Relaxed structures from a DFT study of Co on C's site at the 30° Shockley partial in C (Fd-3m)

They can include metastable forms and reference structures, such as a clean host or a free molecule. Learned potentials proposed many of the starting structures, and made any amorphous part.

The defect in the dipole's cell (C575Co, net moment 1 μB), relaxed in r2SCAN:
576
Lattice="13.4648 -12.3769 0.6472 12.7765 12.3769 -0.4994 0 0 10.0687" pbc="T T T"
C 7.862 5.911 -0.173
C 10.814 3.851 -0.056
C 16.62 4.383 -0.079
C 12.259 5.908 -0.051
C 16.611 5.913 -0.087
C 9.334 6.426 -0.104
C 18.056 6.431 -0.129
C 9.353 7.978 -0.079
C 9.402 1.782 -0.024
C 13.773 1.801 0.008
C 10.848 2.309 -0.018
C 15.209 2.322 -0.016
C 15.18 3.861 -0.047
C 12.268 4.367 -0.044
C 13.713 6.421 -0.048
C 13.723 7.961 -0.031
C 10.828 8.486 -0.033
C 15.173 8.47 -0.041
C 10.878 10.03 0.023
C 15.197 10.01 -0.004
C 12.343 10.545 0.04
C 8.116 -0.293 0.132
C 12.395 -0.262 0.081
C 9.507 0.236 0.075
Co 19.942 -2.149 0.217
C 8.141 -1.855 0.205
C 18.377 -4.372 0.306
C 6.736 -3.942 0.311
C 6.735 -2.456 0.303
C 5.281 -4.43 0.374
C 19.864 -3.953 0.389
C 3.854 -1.86 0.47
C 3.886 -0.282 0.562
C 2.506 0.25 0.627
C 21.61 -1.726 0.712
C 2.629 1.815 0.744
C 25.885 -0.263 0.769
C 24.468 0.268 0.808
C 4.13 2.316 0.805
C 21.565 -0.203 0.901
C 4.16 3.862 0.864
C 21.671 2.389 0.996
C 21.683 3.911 1.009
C 5.644 4.355 0.978
C 20.234 1.899 1.114
C 8.609 3.84 1.141
C 18.788 4.41 1.108
C 18.783 5.93 1.105
C 7.131 6.429 1.056
C 6.026 -0.437 1.202
C 7.183 1.744 1.155
C 15.946 1.812 1.243
C 8.639 2.293 1.187
C 17.374 2.342 1.196
C 13.003 3.854 1.224
C 17.351 3.878 1.167
C 10.072 4.363 1.181
C 14.449 4.371 1.213
C 10.067 5.91 1.173
C 14.439 5.908 1.206
C 11.531 6.423 1.204
C 15.886 6.422 1.185
C 11.546 7.967 1.226
C 15.891 7.954 1.196
C 13.008 8.479 1.24
C 14.573 -0.255 1.327
C 18.889 -0.203 1.304
C 11.656 0.251 1.331
C 16.003 0.269 1.298
C 11.592 1.795 1.265
C 13.035 2.313 1.255
C 13.046 10.023 1.286
C 14.499 10.537 1.284
C 11.752 -10.54 1.389
C 13.208 -10.027 1.389
C 13.24 -8.484 1.431
C 14.702 -7.975 1.447
C 11.787 -4.376 1.449
C 13.232 -3.859 1.438
C 13.195 -2.318 1.403
C 10.286 -1.816 1.416
C 14.635 -1.799 1.393
C 10.226 -0.272 1.358
C 7.346 0.202 1.351
C 10.351 -7.959 1.471
C 10.353 -6.427 1.48
C 14.711 -6.431 1.464
C 11.8 -5.913 1.459
C 16.174 -5.921 1.494
C 16.165 -4.372 1.482
C 8.886 -3.883 1.495
C 17.629 -3.852 1.522
C 8.86 -2.346 1.463
C 17.579 -2.301 1.478
C 20.224 0.425 1.471
C 19.119 -6.457 1.621
C 7.456 -5.937 1.559
C 7.45 -4.417 1.555
C 6.01 -1.91 1.55
C 18.99 -1.728 1.588
C 20.607 -4.382 1.696
C 4.559 -3.917 1.658
C 4.574 -2.394 1.673
C 22.101 -3.873 1.816
C 4.739 0.213 1.795
C 22.197 -2.319 1.914
C 1.787 -0.271 1.868
C 0.37 0.259 1.906
C 23.667 -1.822 1.965
C 23.758 -0.251 2.059
C 22.379 0.297 2.125
C 4.865 1.764 2.06
C 22.398 1.864 2.205
C 6.386 2.246 2.304
C 6.386 3.821 2.288
C 20.959 4.424 2.291
C 7.862 5.91 2.348
C 19.505 2.449 2.36
C 19.503 3.936 2.351
C 7.861 4.349 2.361
C 16.623 4.382 2.438
C 16.612 5.914 2.43
C 9.334 6.426 2.416
C 18.058 6.431 2.388
C 9.351 7.979 2.439
C 18.117 0.298 2.528
C 9.393 1.78 2.496
C 13.776 1.801 2.524
C 18.093 1.854 2.455
C 10.845 2.307 2.501
C 15.212 2.321 2.5
C 10.812 3.85 2.462
C 15.182 3.86 2.47
C 12.267 4.367 2.473
C 12.259 5.908 2.467
C 13.714 6.422 2.47
C 13.725 7.962 2.487
C 10.829 8.485 2.49
C 15.178 8.473 2.476
C 15.21 10.015 2.512
C 13.915 -10.55 2.634
C 12.402 -0.261 2.597
C 16.724 -0.24 2.581
C 9.467 0.239 2.605
C 13.834 0.258 2.576
C 10.886 10.031 2.553
C 12.344 10.545 2.57
C 11.054 -10.009 2.677
C 15.387 -10.036 2.657
C 11.073 -8.473 2.71
C 15.424 -8.493 2.706
C 12.522 -7.965 2.7
C 12.528 -6.426 2.714
C 13.981 -5.914 2.717
C 9.616 -4.388 2.741
C 13.968 -4.373 2.706
C 11.055 -3.865 2.708
C 15.42 -3.858 2.717
C 11.022 -2.326 2.675
C 15.376 -2.315 2.679
C 8.118 -1.836 2.727
C 12.456 -1.805 2.65
C 16.814 -1.789 2.686
C 8.024 -0.302 2.66
C 16.899 -7.989 2.755
C 8.184 -6.437 2.794
C 16.91 -6.437 2.772
C 9.628 -5.919 2.751
C 18.383 -5.926 2.839
C 18.381 -4.362 2.821
C 6.717 -3.9 2.833
C 6.702 -2.355 2.824
C 5.279 -4.421 2.892
C 19.86 -3.836 2.892
C 19.862 -2.266 2.875
C 3.889 -1.859 2.985
C 21.422 -1.774 3.128
C 3.991 -0.302 3.067
C 2.553 0.246 3.127
C 20.274 0.427 3.173
C 25.878 -0.262 3.302
C 21.593 -0.218 3.332
C 24.459 0.271 3.34
C 2.641 1.81 3.256
C 4.135 2.309 3.318
C 4.164 3.86 3.378
C 20.257 1.901 3.537
C 21.68 2.398 3.494
C 21.687 3.916 3.522
C 5.645 4.356 3.494
C 18.788 4.412 3.634
C 18.783 5.931 3.629
C 7.123 6.444 3.564
C 7.161 1.736 3.682
C 8.632 2.287 3.707
C 17.372 2.345 3.719
C 8.605 3.837 3.659
C 13.003 3.854 3.74
C 17.35 3.88 3.69
C 10.071 4.361 3.699
C 14.449 4.371 3.729
C 10.065 5.91 3.691
C 14.439 5.908 3.722
C 11.53 6.422 3.722
C 15.885 6.422 3.702
C 11.545 7.966 3.743
C 15.89 7.952 3.714
C 18.967 -0.203 3.757
C 11.659 0.251 3.839
C 15.997 0.268 3.824
C 11.593 1.795 3.779
C 15.944 1.813 3.765
C 13.035 2.314 3.771
C 13.008 8.478 3.758
C 13.049 10.022 3.803
C 14.503 10.537 3.8
C 11.751 -10.539 3.912
C 13.207 -10.025 3.91
C 13.239 -8.483 3.949
C 13.192 -2.318 3.921
C 10.286 -1.816 3.927
C 14.631 -1.8 3.912
C 10.232 -0.271 3.865
C 14.569 -0.255 3.851
C 7.27 0.2 3.936
C 10.353 -7.956 3.988
C 14.702 -7.973 3.965
C 10.354 -6.426 3.997
C 14.712 -6.429 3.981
C 11.8 -5.913 3.977
C 16.176 -5.918 4.011
C 11.786 -4.375 3.966
C 16.166 -4.369 3.998
C 8.886 -3.883 4.006
C 13.23 -3.86 3.955
C 17.632 -3.846 4.036
C 8.861 -2.346 3.974
C 17.6 -2.295 3.984
C 19.079 -1.744 4.016
C 19.119 -6.453 4.136
C 7.456 -5.937 4.068
C 7.451 -4.418 4.062
C 20.596 -4.364 4.205
C 4.555 -3.92 4.18
C 4.565 -2.401 4.21
C 5.984 -1.907 4.161
C 22.08 -3.866 4.329
C 22.114 -2.313 4.398
C 1.799 -0.272 4.375
C 4.659 0.219 4.379
C 0.38 0.259 4.413
C 23.613 -1.814 4.46
C 5.97 -0.434 4.525
C 23.697 -0.249 4.585
C 22.256 0.299 4.643
C 4.844 1.774 4.589
C 22.356 1.856 4.721
C 6.378 2.258 4.824
C 6.382 3.826 4.805
C 20.962 4.416 4.808
C 19.537 2.35 4.872
C 19.522 3.895 4.864
C 7.858 4.354 4.875
C 7.857 5.918 4.86
C 16.611 5.915 4.946
C 9.33 6.43 4.93
C 18.056 6.432 4.904
C 18.209 0.302 5.026
C 9.402 1.781 5.01
C 13.772 1.801 5.041
C 18.116 1.836 4.964
C 10.848 2.309 5.016
C 15.207 2.323 5.016
C 10.814 3.851 4.978
C 15.179 3.862 4.987
C 12.268 4.367 4.99
C 16.619 4.386 4.954
C 12.259 5.908 4.984
C 13.713 6.421 4.987
C 9.342 7.983 4.952
C 13.723 7.96 5.004
C 10.82 8.487 5.001
C 15.174 8.47 4.994
C 15.199 10.01 5.031
C 13.919 -10.55 5.149
C 12.393 -0.261 5.114
C 16.762 -0.242 5.082
C 9.507 0.236 5.109
C 13.824 0.258 5.092
C 10.86 10.031 5.056
C 12.335 10.546 5.076
C 11.037 -10.018 5.195
C 15.39 -10.037 5.172
C 11.065 -8.478 5.228
C 15.425 -8.493 5.222
C 12.519 -7.968 5.218
C 12.526 -6.427 5.231
C 13.981 -5.915 5.234
C 13.967 -4.373 5.223
C 11.052 -3.865 5.225
C 15.421 -3.856 5.232
C 11.018 -2.325 5.192
C 15.382 -2.312 5.188
C 8.141 -1.855 5.239
C 12.45 -1.805 5.167
C 16.834 -1.786 5.19
C 8.116 -0.293 5.167
C 16.9 -7.99 5.271
C 8.181 -6.436 5.311
C 16.91 -6.437 5.288
C 9.626 -5.919 5.269
C 9.613 -4.386 5.258
C 18.378 -4.361 5.337
C 6.736 -3.942 5.346
C 6.735 -2.456 5.337
C 18.382 -5.925 5.355
C 5.281 -4.429 5.408
C 19.852 -3.829 5.409
C 19.849 -2.251 5.38
C 3.855 -1.86 5.505
C 3.887 -0.282 5.597
C 21.377 -1.769 5.651
C 2.507 0.251 5.662
C 25.881 -0.263 5.805
C 24.461 0.267 5.842
C 2.63 1.815 5.779
C 4.13 2.316 5.84
C 21.504 -0.218 5.912
C 4.161 3.863 5.898
C 21.667 2.389 6.029
C 21.682 3.912 6.043
C 5.643 4.358 6.011
C 20.229 1.906 6.146
C 18.787 4.413 6.141
C 18.783 5.931 6.139
C 7.121 6.444 6.079
C 6.027 -0.438 6.236
C 7.183 1.744 6.189
C 8.639 2.293 6.22
C 17.37 2.351 6.224
C 8.608 3.839 6.173
C 17.348 3.883 6.198
C 10.071 4.364 6.214
C 14.449 4.371 6.247
C 10.064 5.912 6.206
C 14.439 5.908 6.24
C 11.529 6.424 6.237
C 15.886 6.423 6.219
C 15.892 7.954 6.23
C 18.883 -0.198 6.33
C 15.997 0.272 6.326
C 11.592 1.795 6.299
C 15.943 1.816 6.273
C 13.034 2.314 6.289
C 13.003 3.854 6.258
C 11.542 7.968 6.258
C 13.006 8.479 6.273
C 13.043 10.023 6.317
C 14.498 10.537 6.317
C 11.75 -10.541 6.424
C 13.207 -10.027 6.424
C 13.189 -2.318 6.433
C 10.285 -1.816 6.45
C 14.626 -1.799 6.42
C 10.225 -0.272 6.393
C 14.568 -0.254 6.356
C 7.347 0.202 6.385
C 11.655 0.252 6.364
C 13.239 -8.485 6.465
C 10.35 -7.959 6.506
C 14.701 -7.975 6.481
C 10.353 -6.427 6.514
C 14.711 -6.431 6.498
C 11.799 -5.914 6.494
C 16.174 -5.919 6.528
C 11.785 -4.376 6.483
C 16.162 -4.371 6.514
C 8.885 -3.883 6.529
C 13.229 -3.86 6.471
C 8.86 -2.346 6.497
C 17.582 -2.298 6.493
C 19.042 -1.746 6.506
C 20.21 0.434 6.495
C 7.456 -5.936 6.593
C 7.45 -4.417 6.59
C 17.624 -3.848 6.551
C 6.01 -1.91 6.585
C 19.117 -6.453 6.653
C 20.592 -4.364 6.723
C 4.559 -3.917 6.692
C 4.575 -2.394 6.708
C 22.077 -3.869 6.846
C 4.739 0.212 6.83
C 22.106 -2.323 6.913
C 1.786 -0.271 6.902
C 0.368 0.259 6.939
C 23.615 -1.82 6.969
C 23.738 -0.255 7.084
C 22.354 0.276 7.148
C 4.865 1.764 7.094
C 22.388 1.854 7.235
C 6.385 2.246 7.338
C 6.385 3.821 7.32
C 20.958 4.424 7.325
C 19.5 2.453 7.391
C 19.501 3.938 7.385
C 7.861 4.349 7.389
C 7.861 5.909 7.373
C 9.331 6.428 7.446
C 18.058 6.431 7.422
C 18.096 0.32 7.532
C 9.393 1.78 7.53
C 18.084 1.864 7.476
C 10.844 2.307 7.534
C 15.21 2.323 7.533
C 10.812 3.85 7.495
C 15.181 3.861 7.504
C 12.267 4.367 7.507
C 16.622 4.383 7.472
C 12.258 5.909 7.5
C 16.612 5.914 7.464
C 13.714 6.422 7.503
C 9.345 7.982 7.47
C 13.725 7.962 7.52
C 10.822 8.487 7.518
C 15.178 8.473 7.509
C 15.21 10.015 7.545
C 12.401 -0.261 7.631
C 16.709 -0.233 7.603
C 9.467 0.239 7.64
C 13.832 0.259 7.608
C 13.775 1.801 7.558
C 10.868 10.031 7.568
C 12.336 10.546 7.591
C 13.914 -10.55 7.668
C 11.048 -10.015 7.709
C 15.386 -10.036 7.691
C 11.069 -8.476 7.744
C 15.423 -8.493 7.74
C 12.52 -7.967 7.734
C 12.526 -6.427 7.748
C 13.965 -4.374 7.739
C 11.055 -3.865 7.742
C 15.415 -3.857 7.747
C 11.022 -2.326 7.709
C 15.361 -2.313 7.695
C 12.455 -1.805 7.684
C 16.787 -1.786 7.69
C 8.024 -0.302 7.695
C 16.898 -7.99 7.789
C 8.183 -6.437 7.828
C 16.909 -6.438 7.806
C 9.627 -5.919 7.786
C 13.979 -5.915 7.75
C 9.616 -4.387 7.775
C 8.118 -1.836 7.761
C 18.379 -5.927 7.872
C 5.279 -4.421 7.926
C 18.373 -4.363 7.853
C 6.717 -3.9 7.867
C 19.842 -3.834 7.923
C 6.702 -2.355 7.858
C 19.816 -2.258 7.873
C 3.888 -1.86 8.018
C 3.991 -0.302 8.101
C 21.388 -1.772 8.173
C 2.553 0.245 8.16
C 20.256 0.428 8.196
C 25.873 -0.262 8.33
C 2.641 1.81 8.289
C 21.573 -0.224 8.369
C 24.453 0.269 8.368
C 4.135 2.308 8.352
C 4.163 3.858 8.412
C 21.675 2.394 8.526
C 5.644 4.354 8.527
C 20.25 1.899 8.569
C 21.685 3.914 8.555
C 7.128 6.425 8.589
C 18.912 -0.177 8.738
C 7.161 1.737 8.716
C 8.632 2.287 8.741
C 8.605 3.837 8.692
C 17.349 3.88 8.724
C 10.071 4.361 8.732
C 18.787 4.412 8.669
C 10.065 5.91 8.723
C 18.782 5.931 8.664
C 15.885 6.421 8.737
C 15.889 7.952 8.749
C 11.594 1.795 8.814
C 15.942 1.814 8.798
C 13.035 2.314 8.806
C 17.37 2.346 8.75
C 13.003 3.854 8.774
C 14.449 4.371 8.764
C 14.439 5.907 8.757
C 11.53 6.423 8.754
C 11.545 7.967 8.774
C 13.008 8.479 8.789
C 13.046 10.022 8.831
C 14.501 10.537 8.83
C 11.748 -10.541 8.943
C 13.206 -10.027 8.943
C 14.63 -1.799 8.943
C 18.908 -1.675 8.869
C 10.232 -0.271 8.9
C 14.567 -0.254 8.884
C 11.659 0.251 8.874
C 15.993 0.27 8.855
C 13.238 -8.484 8.983
C 10.351 -7.958 9.021
C 14.701 -7.974 8.999
C 10.354 -6.427 9.031
C 14.71 -6.43 9.015
C 11.8 -5.913 9.011
C 16.174 -5.919 9.045
C 11.786 -4.376 9.001
C 16.163 -4.369 9.031
C 8.886 -3.883 9.04
C 13.231 -3.859 8.989
C 8.862 -2.346 9.009
C 13.192 -2.318 8.955
C 17.543 -2.283 8.975
C 10.287 -1.816 8.961
C 7.27 0.2 8.97
C 7.456 -5.937 9.103
C 7.451 -4.418 9.097
C 17.624 -3.842 9.063
C 19.117 -6.457 9.168
C 20.601 -4.389 9.24
C 4.555 -3.921 9.214
C 4.564 -2.401 9.244
C 5.984 -1.907 9.195
C 22.09 -3.873 9.369
C 22.145 -2.318 9.447
C 1.798 -0.272 9.407
C 4.659 0.219 9.413
C 0.379 0.258 9.445
C 23.634 -1.814 9.481
C 5.97 -0.434 9.559
C 23.704 -0.248 9.612
C 4.843 1.774 9.623
C 22.263 0.304 9.677
C 22.358 1.858 9.752
C 6.382 3.825 9.839
C 20.961 4.414 9.842
C 6.378 2.258 9.859
C 19.536 2.345 9.907
C 19.522 3.892 9.9
C 7.86 4.351 9.91
C 18.113 1.833 9.999
C 16.757 -0.241 10.118
C 13.827 0.257 10.128
C 18.198 0.303 10.055
C 13.918 -10.551 10.182
C 11.038 -10.018 10.228
C 15.389 -10.038 10.206
C 11.02 -2.325 10.227
C 15.381 -2.31 10.225
C 12.453 -1.805 10.202
C 16.825 -1.782 10.221
C 11.066 -8.478 10.262
C 15.424 -8.495 10.256
C 12.519 -7.968 10.252
C 16.897 -7.994 10.305
C 8.181 -6.437 10.345
C 12.526 -6.427 10.265
C 16.907 -6.443 10.322
C 9.626 -5.919 10.303
C 13.981 -5.915 10.268
C 9.614 -4.387 10.293
C 13.969 -4.372 10.258
C 11.053 -3.865 10.26
C 15.423 -3.856 10.268
C 18.374 -5.938 10.389
